Y₂Pt₃Zn [Fmmm, No. 69] by r2SCAN → reflectance (450 nm) 48 %, reflectance (550 nm) 48 %, reflectance (633 nm) 48 %, reflectance (650 nm) 48 %
BaCa₂Au₄ [Immm, No. 71] by r2SCAN → reflectance (450 nm) 44 %, reflectance (550 nm) 54 %, reflectance (633 nm) 49 %, reflectance (650 nm) 50 %
ScMg8Pd6 [R-3] by r2SCAN → reflectance (450 nm) 53 %, reflectance (550 nm) 64 %, reflectance (633 nm) 73 %, reflectance (650 nm) 73 %
Cu₂Au₄ZnIn [R3̄m, No. 166] by r2SCAN → reflectance (450 nm) 53 %, reflectance (550 nm) 57 %, reflectance (633 nm) 84 %, reflectance (650 nm) 87 %
ZrTi₂Fe [P4/mmm, No. 123] by r2SCAN → reflectance (450 nm) 54 %, reflectance (550 nm) 57 %, reflectance (633 nm) 57 %, reflectance (650 nm) 58 %
ErFe4Al8 [I4/mmm] by r2SCAN → reflectance (450 nm) 47 %, reflectance (550 nm) 46 %, reflectance (633 nm) 52 %, reflectance (650 nm) 52 %
ZrCrAl₅ [P4/mmm, No. 123] by r2SCAN → reflectance (450 nm) 48 %, reflectance (550 nm) 47 %, reflectance (633 nm) 48 %, reflectance (650 nm) 48 %
CuMn2O4 [I41/amd] by r2SCAN+U → reflectance (450 nm) 10 %, reflectance (550 nm) 29 %, reflectance (633 nm) 47 %, reflectance (650 nm) 47 %